First-principles data

Formula	Case	Functional	Atoms-in-molecules (AIM) charge of the reacting Ru atom at the transition state [e]	Atoms-in-molecules (AIM) charge of the reacting Ti atom at the transition state [e]	Atoms-in-molecules (AIM) charge of the reacting Cl atom at the transition state [e]
bare Ru(0001)	reaction TiCl4 → TiCl3* + Cl* at a full inhibitor layer of aniline (bound by aniline → C6H6N* + ½ H2; 1.9 per nm²), 1.57 nm² cell	r2SCAN+rVV10	0.08	1.70	-0.60